When a LaOI/MoTeSe van der Waals heterostructure is calculated with r2SCAN+rVV10 with HSE06 band edges, the conduction-band edge of LaOI above that of MoTeSe is 1.65 eV.
We ran r2SCAN+rVV10 with HSE06 band edges on Mo0.75W0.25Te2 on MgAl2Se4 and found that its conduction-band edge of Mo0.75W0.25Te2 above that of MgAl2Se4 is -0.353 eV.